Calculated properties

GaIn₃Ir₂Ca₂ (Cm) by DFT (r2SCAN) → C11 91.2 GPa, C12 54.9 GPa, C13 45.8 GPa, C22 103 GPa, C23 90.2 GPa, C33 103 GPa
Co₈Y₃LaP₈ (P4/mmm) by DFT (r2SCAN) → electric field gradient Vzz at La -2.56 ×10²¹ V/m², electric field gradient asymmetry η at the lanthanum nucleus 0.00, absolute value of eQV_zz/h at the lanthanum nucleus 12.7 MHz, highest nuclear quadrupole resonance frequency of lanthanum 2.73 MHz
SiH (P3̄m1) by hybrid DFT (HSE06) → calculated direct band gap 2.91 eV, calculated Eg^SOC 2.73 eV
CsAlVO(PO₄)₂·H₂O (P2₁/c) by r2SCAN+U → E_f -2.45 eV/atom
Sr8Pd3Ag2 (Cmmm) by DFT (r2SCAN) → hyperbolic bandwidth 0.00 eV, interband ε2 averaged over 800–2500 nm 31
Ca4AgAu3 (I4/mmm) by DFT (r2SCAN) → density of states at the Fermi level 0.71 per eV per atom
Sn₃AgPd₄Sr₂ (P4̄m2) by DFT (r2SCAN) → average Bader charge of Sr 1.44 e, average Bader charge of Pd -0.80 e, average Bader charge of Ag -0.19 e, average Bader charge of Sn 0.17 e
AuBa₂Si₃ (Fmmm) by DFT (r2SCAN) → imaginary dielectric function ε2 (interband only) at 3 eV 12, imaginary dielectric function ε2 (interband only) at 5 eV 8.1
Co2Ta4Se13 (C2/m) by r2SCAN+rVV10 → partial DOS of Co 3d states at EF per eV and Co atom 0.038, partial DOS of Ta 5d states at EF per eV and Ta atom 0.16, partial DOS of Se 4p states at EF per eV and Se atom 0.063
AgTe₅ (Cm) by r2SCAN+rVV10 → partial DOS of Ag 4d states at EF per eV and Ag atom 0.086, partial DOS of Te 5s states at EF per eV and Te atom 0.018, partial DOS of Te 5p states at EF per eV and Te atom 0.41
Y₃CS₂ (C2/m) by DFT (r2SCAN) → electric field gradient Vzz at C 0.07 ×10²¹ V/m², electric field gradient asymmetry η at the carbon nucleus 0.02
Sr2In3Bi3 (Pmmm) by r2SCAN+rVV10 → spectral reflectance R(λ) at 450 nm 72 %, spectral reflectance R(λ) at 550 nm 73 %, spectral reflectance R(λ) at 633 nm 74 %, spectral reflectance R(λ) at 650 nm 73 %
LaSbO₂Se (Cmcm) by DFT (r2SCAN) → ΔE_hull 47 meV atom⁻¹, atomization energy per atom 5.19 eV/atom, density 6.69 g/cm³, E_form (SOC) -2.243 eV/atom
WFe4Rh (F-43m) by DFT (r2SCAN) → absorption cross section per unit volume of a small sphere in water from 400 to 700 nm 10 μm²/μm³, absorption cross section per unit volume of a small sphere in water from 700 to 1350 nm 3.4 μm²/μm³
TlZnInF6 (Imma) by DFT (r2SCAN) → E_f -2.54 eV/atom
C₃₂H₂₈Cl₄CuN₆O₂ (P1̄) by r2SCAN+rVV10 → electric field gradient Vzz at Cu -7.38 ×10²¹ V/m², electric field gradient asymmetry η at the copper nucleus 0.04, absolute value of eQV_zz/h at the copper nucleus 39.2 MHz, highest nuclear quadrupole resonance frequency of copper 19.6 MHz, electric field gradient Vzz at O 17.3 ×10²¹ V/m², electric field gradient asymmetry η at the oxygen nucleus 0.79